- 1H-WS₂ monolayer, free-standing, with two side-by-side S vacancies in the upper S plane and one Ca atom, at the top of the penetration barrier: r²SCAN+rVV10 energy required to deform the sheet 7.11 eV
- dissociation step Ta(CH₃)₃Cl₂(a) → Ta(CH₃)₂Cl₂(a) + CH₃(a) on the Al-terminated Al₃Ta(110) slab with extra Al preadsorbed at an areal density of 17.2 nm⁻², lateral cell area: 1.4 nm²: rev-vdW-DF2 (remark: this method missed its lab check on clean surfaces' barriers; it binds differently on the clean surface; DFT didn't follow the whole path; the clean surface's value is doubtful) coverage-induced shift of the transition-state energy from its clean-surface value, both relative to the gas phase 0.41 eV
- additional yttrium atom in the amorphous Ti₃₈B₂₅N₃₇ matrix, geometry-optimized from the largest cavities, site average: RPBE on r²SCAN geometries (remark: the same calculation in r2SCAN missed its lab check; a learned potential made the glass; other atoms move most in some hops; single hops understate the barrier to diffusion) single-hop diffusion barrier, easiest hop 2.71 eV, transition-state solution energy for the easiest hop, relative to bulk yttrium 1.80 eV
- amorphous SiO₂ surface model (OH coverage = 4.1 nm⁻²), band of the Hf-N stretch of N bonded to two C and Hf (mixed with the rock of CH3 bonded to C; the higher in wavenumber of 2 such; one mode per cell) at the reacting site before the step O-H* + O-Hf(NEtMe)3* → (O)2Hf(NEtMe)2* + HNEtMe (earlier: Hf(NEtMe)4 binds at O-H and loses NEtMe as HNEtMe), A_cell = 1.5 nm²: r²SCAN+rVV10 (remark: not checked against measurements; one small patch, and a learned potential made the glass) infrared intensity per cell for polarization perpendicular to the surface 13 km/mol